Relaxed structures from a DFT study of Be on C's site next to S on C's site in C (Fd-3m)

They can include metastable forms and reference structures, such as a clean host or a free molecule. Learned potentials proposed many of the starting structures, and made any amorphous part.

A periodic cell (BeC254S), relaxed in HSE06:
256
Lattice="-7.0907 7.0907 7.0907 7.0907 -7.0907 7.0907 7.0907 7.0907 -7.0907" pbc="T T T"
C 6.203 6.202 -6.2
C 7.089 5.319 -5.316
C 5.317 7.091 -5.316
C 6.203 4.432 -4.431
C 4.432 6.205 -4.431
C 7.088 3.546 -3.545
C 5.318 5.318 -3.546
C 3.547 7.093 -3.546
C 2.663 2.66 -2.658
C 6.203 2.659 -2.66
C 4.432 4.429 -2.662
C 7.968 4.436 -2.656
C 2.663 6.207 -2.661
C 6.202 6.206 -2.66
C 4.431 7.978 -2.66
C 2.659 9.749 -2.659
C 9.721 2.677 -2.638
C 3.547 1.773 -1.772
C 7.086 1.774 -1.771
C 1.781 3.548 -1.77
C 5.317 3.543 -1.775
C 8.84 3.545 -1.752
C 3.547 5.313 -1.78
C 7.086 5.319 -1.773
C 5.317 7.089 -1.776
C 3.544 8.863 -1.775
C 10.604 1.777 -1.744
C 2.662 0.887 -0.884
C 6.202 0.889 -0.888
C 9.733 0.884 -0.869
C 0.904 2.662 -0.868
C 4.432 2.658 -0.886
C 7.963 2.661 -0.875
C 2.662 4.431 -0.886
C 6.201 4.428 -0.889
C 0.886 6.207 -0.886
C 4.429 6.193 -0.899
C 2.655 7.974 -0.894
C 0.002 -0.003 0.006
C 3.546 0.001 0
C 7.09 0.004 0
C 10.633 -0.003 0.009
C 1.781 1.773 0.009
C 5.316 1.773 0.001
C 8.853 1.774 0.01
C 0.002 3.548 0.009
C 3.546 3.543 0
C 7.083 3.543 0.005
C 1.771 5.315 -0.001
C 5.316 5.309 -0.009
C 3.545 7.071 -0.022
C 1.753 8.864 -0.019
C 2.66 -0.886 0.888
C 6.207 -0.878 0.883
C 9.75 -0.886 0.89
C 0.888 0.887 0.89
C 4.431 0.887 0.887
C 7.974 0.889 0.891
C 11.521 0.886 0.891
C -0.886 2.66 0.891
C 2.663 2.658 0.891
C 6.2 2.658 0.889
C 9.747 2.659 0.891
C 0.886 4.431 0.89
C 4.431 4.428 0.885
C 7.976 4.428 0.887
C -0.889 6.207 0.891
C 2.654 6.198 0.882
C 6.206 6.188 0.871
C 0.878 7.974 0.883
C 4.413 7.956 0.859
C -0.887 9.75 0.887
C 2.637 9.73 0.865
C 0.886 11.521 0.888
C 5.313 7.062 1.741
C 3.465 8.776 1.694
C 3.546 -1.77 1.775
C 7.11 -1.75 1.773
C 10.637 -1.773 1.774
C 1.771 0.001 1.775
C 5.318 0.002 1.772
C 8.868 0.007 1.775
C -0.001 1.773 1.775
C 3.546 1.772 1.774
C 7.088 1.773 1.775
C 10.636 1.775 1.776
C -1.775 3.545 1.776
C 1.772 3.543 1.774
C 5.316 3.543 1.773
C 8.863 3.544 1.775
C -0.008 5.313 1.775
C 3.541 5.312 1.769
C 7.093 5.31 1.77
C -1.774 7.093 1.775
C 1.75 7.071 1.773
C -0.003 8.863 1.772
C -1.773 10.635 1.774
C 1.77 10.634 1.775
C 6.225 -2.631 2.641
C 2.63 7.956 2.641
C 9.753 -2.657 2.659
C 2.637 -2.637 2.679
C 0.875 -0.876 2.662
C 4.431 -0.884 2.659
C 7.988 -0.873 2.657
C -0.89 0.889 2.661
C 2.659 0.887 2.66
C 6.203 0.888 2.659
C 9.752 0.89 2.66
C -2.66 2.659 2.661
C 0.886 2.658 2.66
C 4.431 2.658 2.659
C 7.976 2.658 2.66
C -0.89 4.429 2.66
C 2.657 4.428 2.659
C 6.204 4.427 2.658
C -2.659 6.205 2.66
C 0.873 6.193 2.657
C 4.429 6.193 2.657
C -0.888 7.978 2.659
C -2.658 9.75 2.659
C 0.884 9.75 2.659
C 7.119 -3.514 3.541
C 1.753 -1.753 3.545
C 5.317 -1.767 3.545
C 8.872 -1.763 3.544
C -0.006 0.006 3.545
C 3.544 0.002 3.546
C 7.092 0.004 3.545
C -1.774 1.774 3.545
C 1.773 1.773 3.545
C 5.316 1.773 3.545
C 8.863 1.774 3.546
C -3.544 3.544 3.546
C -0.003 3.543 3.545
C 3.545 3.543 3.544
C 7.09 3.543 3.546
C -1.774 5.318 3.546
C 1.762 5.309 3.544
C 5.317 5.31 3.545
C -3.544 7.091 3.546
C -0.005 7.089 3.545
C 3.513 7.062 3.541
C -1.773 8.865 3.545
C 1.767 8.864 3.545
C -3.543 10.636 3.544
C 3.465 -3.466 3.633
C 7.993 -2.643 4.434
C 2.655 -0.878 4.435
C 6.203 -0.882 4.431
C 0.884 0.889 4.431
C 4.431 0.888 4.431
C 7.975 0.888 4.43
C -0.888 2.659 4.431
C 2.661 2.658 4.428
C 6.201 2.658 4.429
C -2.659 4.432 4.431
C 0.883 4.428 4.43
C 4.43 4.427 4.433
C 7.979 4.428 4.432
C -4.429 6.202 4.432
C -0.888 6.206 4.43
C 2.643 6.188 4.434
C 6.205 6.192 4.433
C -2.658 7.98 4.429
C 0.881 7.978 4.431
C 6.29 -4.359 4.518
C 4.413 -2.631 4.453
C 4.358 7.891 4.518
C 7.12 -5.317 5.349
C 5.313 -3.514 5.347
C 3.545 -1.75 5.338
C 7.092 -1.765 5.32
C 1.772 0.004 5.318
C 5.317 0.004 5.32
C 8.862 0.001 5.314
C 0.001 1.774 5.314
C 3.547 1.773 5.316
C 7.085 1.774 5.313
C -1.773 3.546 5.316
C 1.777 3.543 5.311
C 5.317 3.543 5.318
C 8.862 3.544 5.317
C -3.544 5.319 5.317
C -0.001 5.319 5.314
C 3.542 5.31 5.321
C 7.093 5.313 5.321
C -5.313 7.088 5.321
C -1.774 7.096 5.313
C 1.764 7.089 5.32
C 5.316 7.061 5.349
C 6.205 -6.206 6.217
C 4.429 -4.429 6.216
C 2.654 -2.654 6.211
C 6.206 -2.643 6.221
C 0.886 -0.887 6.202
C 4.429 -0.873 6.216
C -0.888 0.887 6.2
C 2.663 0.889 6.202
C 6.202 0.888 6.203
C -2.66 2.659 6.202
C 0.897 2.661 6.191
C 4.432 2.658 6.204
C 7.966 2.657 6.194
C -4.431 4.43 6.205
C -0.884 4.436 6.197
C 2.659 4.428 6.205
C 6.203 4.428 6.207
C -6.203 6.202 6.207
C -2.657 6.215 6.194
C 0.883 6.204 6.205
C 4.429 6.186 6.223
C 5.317 -5.317 7.099
C 3.541 -3.541 7.097
C 1.771 -1.771 7.094
C 5.316 -1.763 7.101
C 0.001 -0.002 7.083
C 3.547 0.007 7.096
C 7.086 0.001 7.09
C -1.774 1.773 7.086
C 1.782 1.774 7.081
C 5.318 1.774 7.091
C -3.544 3.544 7.089
C 0.019 3.545 7.069
C 3.547 3.544 7.091
C 7.089 3.544 7.09
C -5.316 5.316 7.093
C -1.774 5.338 7.072
C 1.775 5.319 7.09
C 5.317 5.309 7.1
C -0.866 2.677 7.949
C 4.431 -2.657 7.981
C 2.662 -0.886 7.978
C 0.902 0.884 7.962
C 4.432 0.89 7.98
C 2.662 2.659 7.976
C 0.892 4.436 7.973
C 4.432 4.427 7.982
C -2.64 4.453 7.956
C 0.028 1.777 8.832
C -1.686 3.625 8.784
C 3.546 -1.773 8.866
C 1.781 -0.003 8.861
C 3.548 1.775 8.864
C 1.779 3.549 8.86
Be -2.823 2.822 9.587
C 0.904 -0.905 9.748
C -0.801 0.801 9.677
C 2.663 0.886 9.749
C 0.898 2.661 9.748
C 2.663 -2.663 9.751
C 1.781 -1.782 10.636
C 0.03 -0.03 10.635
S -1.81 1.81 10.599
C 1.78 1.773 10.636
C 0.898 0.885 11.524

A periodic cell (BeC254S, charge -1, net moment 1 μB), relaxed in HSE06:
256
Lattice="-7.0907 7.0907 7.0907 7.0907 -7.0907 7.0907 7.0907 7.0907 -7.0907" pbc="T T T"
C 7.085 5.321 -5.318
C 5.318 7.093 -5.318
C 6.201 4.433 -4.431
C 4.434 6.208 -4.431
C 3.547 3.545 -3.546
C 7.084 3.546 -3.546
C 5.317 5.32 -3.544
C 3.551 7.097 -3.543
C 2.661 2.659 -2.659
C 9.732 2.653 -2.653
C 4.432 4.43 -2.661
C 7.969 4.435 -2.661
C 2.668 6.211 -2.66
C 6.202 6.207 -2.657
C 4.433 7.979 -2.656
C 2.66 9.749 -2.656
C 3.546 1.773 -1.773
C 7.085 1.772 -1.773
C 1.781 3.548 -1.769
C 5.317 3.542 -1.776
C 8.853 3.544 -1.77
C 3.547 5.315 -1.776
C 7.087 5.318 -1.774
C 5.316 7.092 -1.768
C 3.544 8.863 -1.768
C 1.772 10.634 -1.77
C 2.66 0.888 -0.885
C 6.203 0.89 -0.887
C 9.733 0.89 -0.872
C 0.905 2.656 -0.869
C 4.431 2.658 -0.887
C 7.971 2.658 -0.884
C 2.662 4.429 -0.886
C 6.202 4.426 -0.891
C 0.884 6.205 -0.885
C 4.429 6.193 -0.892
C 2.652 7.971 -0.89
C 3.546 0.006 -0.002
C 7.094 0.01 -0.001
C 10.636 -0.001 0.004
C 1.782 1.775 0.01
C 5.318 1.775 0
C 8.856 1.773 0.008
C 0 3.545 0.004
C 3.547 3.543 0.002
C 7.089 3.544 -0.001
C 1.767 5.31 0
C 5.319 5.305 -0.009
C 3.535 7.066 -0.013
C 1.744 8.856 -0.018
C 2.657 -0.879 0.885
C 6.217 -0.867 0.884
C 9.755 -0.881 0.889
C 13.293 -0.886 0.887
C 0.886 0.888 0.887
C 4.433 0.891 0.887
C 7.978 0.894 0.891
C 11.523 0.888 0.885
C 2.663 2.657 0.892
C 6.204 2.66 0.887
C 9.75 2.66 0.886
C 0.88 4.425 0.889
C 4.431 4.427 0.886
C 7.978 4.428 0.885
C 2.646 6.187 0.886
C 6.199 6.185 0.871
C 4.409 7.942 0.873
C 0.866 7.964 0.884
C 2.61 9.728 0.866
C 0.878 11.523 0.885
C 3.384 8.742 1.707
C 3.548 -1.755 1.771
C 10.64 -1.771 1.775
C 7.131 -1.732 1.774
C 1.769 0.005 1.773
C 5.323 0.01 1.772
C 8.876 0.015 1.775
C -0.003 1.772 1.773
C 3.547 1.775 1.776
C 7.091 1.776 1.775
C 10.64 1.776 1.773
C 1.77 3.541 1.775
C 5.318 3.544 1.773
C 8.867 3.543 1.773
C -0.015 5.305 1.775
C 3.542 5.31 1.774
C 7.095 5.31 1.77
C 1.731 7.05 1.774
C 5.329 7.066 1.761
C -0.011 8.858 1.772
C -1.775 10.633 1.776
C 1.754 10.633 1.771
C 9.756 -2.654 2.66
C 2.63 -2.631 2.655
C 6.262 -2.594 2.66
C 0.875 -0.876 2.659
C 4.435 -0.874 2.659
C 8.002 -0.861 2.659
C -0.89 0.889 2.66
C 2.657 0.889 2.66
C 6.207 0.893 2.66
C 9.757 0.895 2.66
C -2.658 2.657 2.66
C 0.883 2.656 2.66
C 4.432 2.659 2.66
C 7.979 2.661 2.66
C -0.895 4.423 2.66
C 2.654 4.424 2.66
C 6.205 4.429 2.659
C -2.661 6.202 2.66
C 0.861 6.179 2.659
C 4.427 6.196 2.661
C 2.594 7.919 2.66
C -0.894 7.974 2.66
C -2.66 9.748 2.66
C 0.873 9.746 2.659
C 1.753 -1.754 3.541
C 5.328 -1.753 3.544
C 8.881 -1.757 3.548
C -0.007 0.006 3.546
C 3.544 0.006 3.545
C 7.097 0.01 3.545
C -1.774 1.773 3.548
C 1.77 1.773 3.546
C 5.318 1.775 3.545
C 8.866 1.776 3.547
C -3.542 3.541 3.547
C -0.007 3.539 3.547
C 3.545 3.543 3.545
C 7.092 3.545 3.546
C -1.777 5.315 3.547
C 1.756 5.3 3.548
C 5.317 5.314 3.545
C -3.545 7.089 3.546
C -0.01 7.084 3.545
C -1.776 8.863 3.545
C 1.752 8.853 3.544
C 3.471 -3.472 3.575
C 7.124 -3.518 3.562
C 3.517 7.057 3.562
C 4.437 -2.642 4.438
C 8.002 -2.638 4.431
C 2.655 -0.88 4.43
C 6.209 -0.876 4.434
C 0.883 0.888 4.434
C 4.432 0.89 4.431
C 7.977 0.89 4.431
C -0.889 2.657 4.435
C 2.66 2.658 4.43
C 6.202 2.659 4.43
C -2.659 4.43 4.435
C 0.879 4.423 4.431
C 4.431 4.429 4.432
C 7.98 4.429 4.433
C -4.43 6.201 4.433
C -0.891 6.203 4.431
C 2.637 6.179 4.431
C 6.205 6.2 4.429
C -2.66 7.979 4.43
C 0.875 7.972 4.434
C -0.891 9.748 4.431
C 6.285 -4.35 4.502
C 4.35 7.896 4.501
C 7.113 -5.298 5.334
C 5.336 -3.53 5.33
C 3.546 -1.763 5.32
C 7.094 -1.766 5.32
C 1.772 0.003 5.317
C 5.317 0.005 5.318
C 8.862 0 5.316
C -0.002 1.774 5.322
C 3.548 1.773 5.315
C 7.084 1.774 5.314
C -1.773 3.546 5.323
C 1.775 3.543 5.315
C 5.317 3.544 5.318
C -3.544 5.318 5.321
C -0.001 5.319 5.316
C 3.542 5.309 5.321
C 7.089 5.317 5.317
C -5.317 7.091 5.317
C -1.774 7.097 5.314
C 1.765 7.086 5.32
C 5.298 7.068 5.333
C 3.529 8.845 5.33
C 4.432 -4.433 6.199
C 2.659 -2.66 6.203
C 6.2 -2.643 6.219
C 0.885 -0.886 6.203
C 4.432 -0.881 6.207
C -0.89 0.889 6.213
C 2.665 0.888 6.199
C 6.2 0.887 6.204
C -2.661 2.66 6.212
C 0.897 2.661 6.198
C 4.432 2.659 6.204
C 7.964 2.656 6.196
C -4.431 4.43 6.212
C -0.881 4.438 6.2
C 2.661 4.428 6.205
C 6.202 4.43 6.205
C -2.657 6.217 6.196
C 0.885 6.206 6.205
C 4.434 6.185 6.221
C 7.088 -7.089 7.089
C 5.318 -5.318 7.087
C 3.547 -3.547 7.088
C 1.773 -1.774 7.089
C 5.317 -1.766 7.099
C 0.001 -0.002 7.09
C 3.546 0.001 7.09
C 7.08 -0.004 7.09
C -1.783 1.782 7.108
C 1.785 1.771 7.081
C 5.315 1.772 7.091
C -3.541 3.54 7.101
C 3.547 3.543 7.093
C 7.084 3.544 7.089
C 0.024 3.555 7.078
C -5.32 5.319 7.092
C -1.766 5.346 7.073
C 1.78 5.323 7.09
C 5.315 5.308 7.1
C 6.202 -4.433 7.976
C 4.43 -2.66 7.977
C 2.662 -0.888 7.976
C 6.196 -0.888 7.982
C 0.905 0.891 7.962
C 4.43 0.886 7.978
C -0.852 2.681 7.964
C 2.663 2.659 7.976
C 6.199 2.657 7.977
C 0.903 4.444 7.977
C 4.433 4.427 7.983
C -2.638 4.48 7.957
C -1.652 3.706 8.797
C 5.314 -3.55 8.864
C 3.547 -1.777 8.863
C 1.78 -0.005 8.861
C 5.314 -0.001 8.866
C 0.025 1.761 8.852
C 3.546 1.772 8.864
C 1.78 3.549 8.865
C -0.8 0.799 9.673
C 2.661 0.885 9.75
S -2.6 2.6 9.68
C 2.666 -2.667 9.752
C 0.91 -0.911 9.752
C 0.894 2.663 9.752
C 1.786 -1.787 10.635
C 0.028 -0.028 10.614
C 1.776 1.773 10.636
Be -1.625 1.625 10.773
C 0.89 0.885 11.519
C 0.885 -0.885 13.294
C -0.888 0.887 13.292

A periodic cell (BeC254S), relaxed in DD-r2SCAN (17.3% exact exchange):
256
Lattice="-7.0916 7.0916 7.0916 7.0916 -7.0916 7.0916 7.0916 7.0916 -7.0916" pbc="T T T"
C 6.204 6.203 -6.201
C 7.089 5.32 -5.317
C 5.317 7.092 -5.316
C 6.203 4.432 -4.432
C 4.432 6.205 -4.431
C 7.088 3.546 -3.545
C 5.318 5.318 -3.546
C 3.547 7.094 -3.546
C 2.663 2.66 -2.658
C 6.203 2.659 -2.66
C 4.432 4.43 -2.663
C 7.969 4.436 -2.656
C 2.662 6.208 -2.661
C 6.202 6.207 -2.66
C 4.431 7.979 -2.66
C 2.658 9.751 -2.66
C 9.722 2.678 -2.639
C 3.547 1.773 -1.773
C 7.086 1.774 -1.771
C 1.78 3.549 -1.77
C 5.317 3.544 -1.775
C 8.841 3.545 -1.753
C 3.547 5.314 -1.78
C 7.086 5.319 -1.773
C 5.317 7.09 -1.777
C 3.544 8.864 -1.775
C 10.604 1.777 -1.744
C 2.662 0.887 -0.884
C 6.203 0.889 -0.888
C 9.734 0.884 -0.87
C 0.904 2.662 -0.868
C 4.432 2.659 -0.886
C 7.964 2.662 -0.875
C 2.662 4.432 -0.886
C 6.202 4.428 -0.889
C 0.885 6.208 -0.886
C 4.429 6.194 -0.899
C 2.654 7.975 -0.894
C 0.002 -0.003 0.006
C 3.546 0.001 0
C 7.09 0.004 0
C 10.634 -0.003 0.009
C 1.781 1.773 0.009
C 5.316 1.773 0.001
C 8.854 1.775 0.01
C 0.001 3.549 0.009
C 3.546 3.544 0
C 7.083 3.544 0.005
C 1.77 5.316 -0.001
C 5.316 5.309 -0.009
C 3.545 7.072 -0.022
C 1.752 8.866 -0.019
C 2.66 -0.887 0.889
C 6.207 -0.878 0.883
C 9.75 -0.886 0.89
C 0.887 0.887 0.891
C 4.431 0.887 0.887
C 7.974 0.889 0.891
C 11.522 0.886 0.892
C -0.887 2.66 0.892
C 2.662 2.659 0.891
C 6.2 2.659 0.89
C 9.748 2.66 0.891
C 0.885 4.432 0.89
C 4.431 4.428 0.885
C 7.977 4.429 0.887
C -0.89 6.208 0.891
C 2.653 6.199 0.882
C 6.206 6.189 0.871
C 0.877 7.975 0.883
C 4.412 7.958 0.859
C 2.637 9.731 0.865
C -0.888 9.751 0.887
C 0.885 11.522 0.889
C 5.313 7.063 1.741
C 3.466 8.779 1.695
C 3.546 -1.77 1.775
C 7.11 -1.751 1.774
C 10.638 -1.773 1.774
C 1.771 0.001 1.775
C 5.318 0.002 1.773
C 8.868 0.007 1.776
C -0.001 1.773 1.775
C 3.546 1.773 1.775
C 7.088 1.773 1.776
C 10.637 1.775 1.776
C -1.776 3.546 1.776
C 1.772 3.544 1.774
C 5.316 3.543 1.774
C 8.863 3.545 1.775
C -0.008 5.314 1.776
C 3.541 5.312 1.769
C 7.093 5.31 1.771
C -1.775 7.094 1.776
C 1.75 7.072 1.774
C -0.004 8.864 1.773
C -1.774 10.636 1.775
C 1.769 10.636 1.775
C 6.224 -2.632 2.641
C 2.63 7.958 2.641
C 9.754 -2.658 2.66
C 2.637 -2.638 2.68
C 0.875 -0.876 2.662
C 4.431 -0.884 2.659
C 7.988 -0.873 2.657
C -0.89 0.889 2.661
C 2.658 0.887 2.66
C 6.203 0.888 2.66
C 9.753 0.89 2.66
C -2.661 2.659 2.661
C 0.885 2.659 2.66
C 4.431 2.658 2.66
C 7.977 2.659 2.66
C -0.891 4.43 2.66
C 2.656 4.428 2.66
C 6.205 4.427 2.659
C -2.66 6.205 2.66
C 0.872 6.194 2.657
C 4.429 6.193 2.657
C -0.889 7.979 2.66
C -2.659 9.751 2.66
C 0.883 9.751 2.659
C 7.119 -3.514 3.542
C 1.752 -1.754 3.545
C 5.317 -1.767 3.546
C 8.873 -1.763 3.544
C -0.007 0.006 3.545
C 3.544 0.002 3.547
C 7.092 0.004 3.545
C -1.775 1.774 3.546
C 1.772 1.773 3.545
C 5.316 1.773 3.545
C 8.864 1.774 3.546
C -3.546 3.544 3.547
C -0.003 3.544 3.546
C 3.545 3.543 3.544
C 7.09 3.544 3.546
C -1.775 5.318 3.546
C 1.762 5.309 3.544
C 5.317 5.311 3.546
C -3.545 7.092 3.546
C -0.005 7.09 3.545
C 3.513 7.063 3.542
C -1.774 8.866 3.545
C 1.766 8.865 3.546
C -3.544 10.637 3.544
C 3.466 -3.468 3.632
C 7.993 -2.644 4.435
C 2.654 -0.878 4.436
C 6.203 -0.882 4.432
C 0.884 0.889 4.431
C 4.431 0.888 4.432
C 7.975 0.888 4.43
C -0.889 2.659 4.431
C 2.661 2.659 4.429
C 6.201 2.658 4.43
C -2.66 4.432 4.432
C 0.883 4.428 4.43
C 4.43 4.427 4.433
C 7.979 4.429 4.432
C -4.43 6.203 4.432
C -0.889 6.207 4.43
C 2.642 6.189 4.435
C 6.205 6.193 4.434
C -2.659 7.981 4.43
C 0.881 7.979 4.432
C 6.289 -4.36 4.518
C 4.412 -2.632 4.453
C 4.359 7.893 4.518
C 7.121 -5.317 5.349
C 5.313 -3.514 5.348
C 3.545 -1.751 5.339
C 7.092 -1.765 5.321
C 1.771 0.004 5.318
C 5.317 0.004 5.321
C 8.863 0.001 5.315
C 0 1.774 5.315
C 3.547 1.773 5.317
C 7.085 1.774 5.314
C -1.774 3.546 5.317
C 1.777 3.544 5.312
C 5.317 3.544 5.319
C 8.863 3.544 5.318
C -3.545 5.32 5.318
C -0.002 5.319 5.315
C 3.542 5.31 5.322
C 7.093 5.313 5.322
C -5.315 7.089 5.322
C -1.775 7.097 5.314
C 1.764 7.09 5.321
C 5.316 7.061 5.35
C 6.205 -6.206 6.218
C 4.429 -4.43 6.218
C 2.653 -2.655 6.212
C 6.206 -2.644 6.222
C 0.885 -0.887 6.203
C 4.429 -0.873 6.217
C -0.888 0.887 6.201
C 2.662 0.889 6.203
C 6.202 0.888 6.204
C -2.661 2.66 6.203
C 0.896 2.662 6.192
C 4.432 2.659 6.205
C 7.967 2.657 6.195
C -4.432 4.431 6.206
C -0.885 4.436 6.197
C 2.659 4.429 6.205
C 6.204 4.429 6.208
C -6.204 6.203 6.208
C -2.658 6.215 6.195
C 0.883 6.205 6.206
C 4.429 6.187 6.224
C 5.317 -5.318 7.1
C 3.541 -3.542 7.099
C 1.77 -1.772 7.095
C 5.316 -1.763 7.101
C 0.001 -0.002 7.084
C 3.547 0.007 7.097
C 7.086 0.001 7.091
C -1.775 1.773 7.086
C 1.781 1.775 7.082
C 5.318 1.774 7.092
C -3.545 3.544 7.089
C 0.018 3.545 7.07
C 3.547 3.545 7.092
C 7.089 3.544 7.091
C -5.318 5.317 7.094
C -1.775 5.338 7.073
C 1.775 5.32 7.091
C 5.317 5.31 7.101
C 4.431 -2.658 7.982
C 2.662 -0.886 7.979
C 0.902 0.884 7.963
C 4.432 0.89 7.981
C -0.867 2.678 7.951
C 2.662 2.66 7.977
C 0.892 4.437 7.974
C 4.432 4.428 7.983
C -2.64 4.454 7.957
C 0.027 1.777 8.833
C -1.688 3.624 8.787
C 3.546 -1.773 8.867
C 1.78 -0.003 8.862
C 3.547 1.775 8.865
C 1.778 3.55 8.861
Be -2.822 2.821 9.59
C 0.904 -0.905 9.749
C -0.802 0.801 9.68
C 0.897 2.662 9.749
C 2.662 -2.664 9.752
C 2.663 0.886 9.75
C 1.781 -1.782 10.638
C 0.029 -0.03 10.636
S -1.809 1.808 10.603
C 1.78 1.774 10.637
C 0.898 0.885 11.526
